Computed values

Crystal & System & Theory & Remark & Forward energy barrier [eV] & Back-reaction barrier, Eb,rev [eV] & Energy change of the reaction (products minus reactants) [eV] \\
\hline
near-interfacial dangling bond on a C atom that replaces a top-layer Si and bonds to three other C atoms in SiO2-covered polar-face 4H-SiC (model 4) & 0.9 Å into the 4H-SiC from interface 1, the Si face, (0001), of 4H-SiC against SiO2, total charge 0, reaction: C• + HF → C-F + H & HSE06 hybrid DFT & one path at one site in one model; not checked against measurements & 2.69 & 0.97 & 1.72 \\